formula; space group; case; functional; remark; result; measured
PtTi5; Cmmm, #65; under uniaxial strain of +3% in the [010] direction, other dimensions fixed; r2SCAN meta-GGA; -; calculated band gap 0.00 eV; -
PdHF6; C2/m, #12; (001)-plane biaxial strain: -0.75%; optB88-vdW; -; "energy relative to the unstrained cell 0.274 meV/atom; mean in-plane stress, positive in tension -0.413 GPa"; -
C6H7FO3; P1; -; HSE06+BSE; -; "binding energy of the lowest direct exciton 2.490 eV; refractive index at 589 nm with excitons 1.653"; -
Bi3SnGaZn; Imm2, #44; -; PET-OMAD-S (machine-learned potential); -; formation energy 0.10 eV/atom; -
ordered Rb0.8Cs0.2H; R-3m, #166; -; vdW-DF2; -; calculated band gap 2.69 eV; -
YRu2GaC; Cmcm; -; GAM; -; density of states within about 0.2 eV of the Fermi level 0.868 states/eV per atom; -
ZrRuCoAl; F-43m; -; DFT-LDA; -; calculated band gap 0.00 eV; -
Mn8C; Fm-3m, #225; -; r2SCAN meta-GGA; doubtful; magnetic moment 0.91 μB/atom; -
C18H12ClN3O3; P-1, #2; -; rVV10; -; calculated smallest direct gap 2.059 eV; -
CdAg2SiSe2Te2; Fmm2, #42; (001)-plane biaxial strain: +2%; HSE06 hybrid DFT; -; volume 29.1 Å³/atom; -
Ta6W5Ru; Immm; -; r2SCAN meta-GGA; -; formation energy -0.19 eV/atom; -
ordered Ta0.5Nb0.5C; P-6m2, #187; -; PET-OMAD-S (machine-learned potential); -; "shear modulus (Hill average) 160.1 GPa; Young's modulus (Hill average) 407.9 GPa; elastic constant C11 546.5 GPa; elastic constant C12 183.6 GPa; elastic constant C13 162.6 GPa; elastic constant C33 594.1 GPa"; -
Ag2SiSeTe2; Cmc2_1, #36; (100)-plane biaxial strain: +1.6%; rMGGAC; -; calculated band gap 0.99 eV; -
potassium; Im-3m, #229; -; WC; -; bulk modulus 3 GPa; bulk modulus 3.2 GPa (isothermal)
C2H8ClNOGe; P-1; at 4.5 GPa; r2SCAN+D3(BJ); -; calculated smallest direct gap 4.758 eV; -
gamma′-trinickel aluminide; -; -; GGA-PBEsol; -; magnetic moment 0.17 μB/atom; saturation moment per atom 0.0563 μB (magnetization measurement)
Be5Cd3S4Se4; P3m1, #156; external pressure of 16 GPa; HSE06 hybrid DFT; -; electron effective mass 0.37 m_e; -
Pb4SSe2Te; I-4m2; -; r2SCAN meta-GGA; -; calculated band gap 0.44 eV; -
Fe2Ba2NaN3; C2/c, #15; -; MVS; -; largest spin moment on one atom 2.941 μB; -
Cu4ScCa2Ge3; P-4m2, #115; -; AM05; doubtful: it includes the strain energy of another functional's geometry; formation energy -0.36 eV/atom; -
CoIn2TiO6; R3; +2.25% biaxial strain in the (0001) plane; GGA-PBEsol; -; "largest spin moment on one atom 2.527 μB; energy relative to the unstrained cell 10.97 meV/atom; mean in-plane stress, positive in tension 7.071 GPa"; -
C2HgN2S2; Cmce; -; GW (G₀W₀@HSE06); -; calculated band gap 3.47 eV; -
Al3Cu4PtCo2; P3m1, #156; -; BEEF-vdW; -; magnetic moment 0.22 μB/atom; -
RhPbO3; P6_3/mmc, #194; at the lattice parameters of BaRhO3; r2SCAN meta-GGA; -; density of states within about 0.2 eV of the Fermi level 0.543 states/eV per atom; -
Ga3PBi2; P4/mmm, #123; -; r2SCAN meta-GGA; -; "density 8.068 g/cm³; mean distance to the nearest neighbour 2.958 Å; lattice constant a 3.387 Å; lattice constant c 11.81 Å; mean distance from the Ga site to its first shell of neighbours 3.182 Å"; -
Ga4N2PSb; Amm2; -; GGA-PBEsol; -; volume 17.1 Å³/atom; -
PtNp; Cmcm, #63; -; optB88-vdW+SOC; -; calculated band gap 0.00 eV; -
Rh2MnTi; P4/mmm, #123; -; WC; not the ground state; orbital moment of the most magnetic element 0.030 μB; -
InLaS2; R-3m, #166; -; MS2; -; hole mass (harmonic mean over directions) 0.398 m_e; -
krypton; Fm-3m, #225; external pressure of 8 GPa; HSE06+D3; -; volume 29.0 Å³/atom; -
Pb5TaSb3O15; P3m1; -; mBJ; -; electron effective mass 0.52 m_e; -
Ga3Cr7; C2/m, #12; -; MACE-MPA-0 (machine-learned potential); without LO-TO splitting; highest zone-center phonon 276 cm-1; -